Computed values

Crystal, Space group, System, Functional, Remark, Result
gaseous Mo(O2CH)3⁻, -, "quintet, anion of: tris(formato)molybdenum", ωB97X-D3(BJ), -, zero-point vibrational energy 1.900 eV
Y3Tl5, Cmcm, "r2SCAN structure, axes b < a < c", PBEsol + Boltzmann transport with a constant mean free path, not checked against measurements, "orbital MR (B ⊥ I, Bλ = 100 T nm, three-axis average) 4.6 %; orbital MR (B ⊥ I, Bλ = 1000 T nm, three-axis average) 77 %; three-axis-averaged longitudinal orbital magnetoresistance at Bλ = 100 T·nm 1.9 %; three-axis-averaged longitudinal orbital magnetoresistance at Bλ = 1000 T·nm 22 %"